Computed values

Cu at the [001] Σ13 (510) symmetric tilt grain boundary in bcc Mo, one solute atom per 0.76 nm² / r2SCAN meta-GGA (remark: this method missed its lab check) / lowest segregation energy, referenced to a substitutional site in bulk Mo (negative values favour segregation): -1.02 eV